Simulation summary

At the HSE06 hybrid DFT level, HfZrPtTe5S (space group Cm) (remark: doubtful: it includes the strain energy of another functional's geometry) shows a formation energy of -0.84 eV per atom. According to DFT (PBEsol), Ca2Rh3Co (space group R-3m) has a formation energy of -0.27 eV per atom.